First-principles data

HSE06 predicts that the Co_Zr defect in monoclinic zirconium dioxide (ground-state configuration in each charge state) (remark: not checked against measurements) has a (-/2-) CTL above the VBM of 2.10 eV, a pressure coefficient of the (-1/-2) transition level relative to the valence band maximum of 23 meV/GPa and a pressure coefficient of the (-1/-2) transition level relative to the conduction band, as depth below the CBM of -26 meV/GPa.
PW6B95-D3(BJ)//ωB97X-D3(BJ) predicts that an intermediate of the gas-phase ligand exchange Ir(C2H4)2Cp + AlCl3 → Ir(C2H4)2Cl + AlCpCl2 (spin multiplicity 1, containing both the breaking and the forming bonds) (remark: not checked against measurements) has a 298 K enthalpy referenced to the isolated reactants of -9.6 kJ mol⁻¹.
optB88-vdW//rev-vdW-DF2 gives the reaction CCCCHO* → CCCCO* + H* on Mo(110) (remark: the same calculation in rev-vdW-DF2 missed its lab check) an activation energy from the adsorbed reactant of 1.30 eV.
r2SCAN+rVV10 gives a reconstruction of the clean β-phase Ga2O3 (010) face, after HCl adsorption (2.9 molecules nm⁻²) (1.37 nm^2 surface supercell) a Q_Bader (mean, before modification) of surface O that ends up bonded to 1 added H of -1.21 e, an average Bader charge on surface O atoms with 1 added H, after surface modification of -1.27 e, an avg. O-Ga back bond length, surface before modification, intact bonds, surface O with 1 added H of 1.825 angstrom and an avg. O-Ga back bond length, modified surface, intact bonds, surface O with 1 added H of 1.948 angstrom.
HSE06-D3//r2SCAN+rVV10 predicts that MeNH2 adsorbed on Si(100)-(2×1), with one OH and one H on each dimer, and every OH on the same side of the row (coverage 0.85 per nm², intact) (remark: not checked against measurements) has an adsorbate binding energy E_b (more negative = stronger binding) of -0.80 eV.
r2SCAN+rVV10 gives polar orthorhombic (Pca21) HfO2 with Ti on 6.25% of the cation sites ((001) film at -3% biaxial strain, one quasi-random Hf30Ti2O64 cell, uniform polarization reversal through the tetragonal structure) (remark: not checked against measurements; the tetragonal structure is no minimum here, so the path may pass by others) a ferroelectric switching barrier of 99.2 meV per formula unit, a ΔE between final and initial polarization states, E_final − E_initial, with dopants kept on their original sites of 2.1 meV per formula unit and a half of the polarisation reversal 2P_s along the c-axis of 65.2 μC cm⁻².
r²SCAN gives an excess Na atom dissolved in methylated organosilicate (SiCOH), one –CH3 per Si (charge state +1, averaged over cells) (remark: the glass is a bond-switching model) a Bader charge of Na in the initial state of the migration of 0.90 e, a total spin moment at the initial state (IS) of the hop of 0 Bohr magnetons, a minimum Na–neighbour separation at the beginning of the migration path of 2.30 angstrom and an initial-state strain energy of the glass matrix for migration of 0.48 eV.
PBEsol + Boltzmann transport with a constant mean free path gives cubic Laves phase SrPd2 (Fd-3m) (r2SCAN structure) (remark: not checked against measurements) a relative resistivity change in a transverse magnetic field (orbital effect, averaged over three axes, B times mean free path of 100 T nm) of 2.4 %, a relative resistivity change in a transverse magnetic field (orbital effect, averaged over three axes, B times mean free path of 1000 T nm) of 84 %, a relative resistivity change from orbital motion in a longitudinal magnetic field, averaged over three axes at Bℓ = 100 T nm of 1.2 % and a relative resistivity change from orbital motion in a longitudinal magnetic field, averaged over three axes at Bℓ = 1000 T nm of 21 %.
PBEsol predicts that Au_5 cluster on the clean ZrN(100) surface (adsorption only, no surface reaction) (remark: the same calculation in r2SCAN+rVV10 missed its lab check; a larger cell may hold a lower, longer shape) has an energy of the heaped or upright form less the flat-lying form of 0.71 eV.
ωB97X-D3(BJ) gives gaseous SeMe(iPr) (name: isopropyl(methyl)selenium) a Hirshfeld charge on Se of -0.02 e, a sum of Hirshfeld atomic charges over the CH3 ligand of 0.01 e and an isopropyl Hirshfeld charge of 0.01 e.
PBE0-D3(BJ)/SMD//B3LYP-D4 predicts that HCl-mediated Ga–O bond scission in the Ga2O3 model cluster GaF2(H2O)-OGa(OH)2(H2O) in water (with 3 extra waters treated explicitly, 1 mol L⁻¹ preassembled etchant, metal first coordinates the incoming group) (remark: this method missed its lab check; the change with temperature is unreliable; the metal has fewer neighbors than in many solids, so may react far more easily than its film; the metal may hold too few waters; ωB97M-V's barriers on metals are below measured ones; forms with a further bridge, which can be much lower, were left out) has a lg(k/s⁻¹) per bond from Eyring theory at 80 °C and c(preassociated etchant) = 1 mol/L of 6.6.
PBEsol ΔSCF on HSE06 geometries predicts that an O atom (bonded to 3 Hf at 2.00 to 2.13 Å; 4.0 Å into the amorphous HfO2 from the SiO2/HfO2 interface nearest the channel's upper face) in a stack of HfO2/SiO2 on Si(001) (model 2) (remark: atoms' shifts narrowly missed their lab check; one small model of the interface; a final state kept from drawing electrons into an empty level; includes this model's interface dipole) has an O 1s core-level shift relative to the mean binding energy inside the amorphous SiO2 on the channel's top face of -1.38 eV, an O 1s binding energy shift due to initial-state effects, relative to the line averaged over the interior of the amorphous SiO2 film on the channel's upper side of -0.20 eV and a screening contribution to the O 1s binding-energy shift, referenced to the average inside the amorphous SiO2 on top of the channel of -1.18 eV.